1. HfSi3C4 (space group P3m1, trigonal): PET-OMAD-S (machine-learned potential) lowest optical phonon at the zone centre (negative if imaginary) -53.12 cm⁻¹